At the r²SCAN level, Fe<sub>4</sub>Co<sub>3</sub>Ni in P4/mmm shows a mass per unit volume of 8.33 g cm⁻³, a formation energy with respect to competing phases of 42 meV atom⁻¹, a cohesive energy E<sub>c</sub> of 4.84 eV atom⁻¹ and a DOS at the Fermi level of 0.79 per eV per atom.